Computed values

Task: estimate the r2SCAN+rVV10 result for a Cu₂ZnSiS₄(110) [Pmn2₁]/SiSe₂(100) [Ibam] stack.
Answer: ideal work of separation 0.32 J m-2, shortest distance across the interface 2.56 angstrom and interfacial dipole 0.34 eV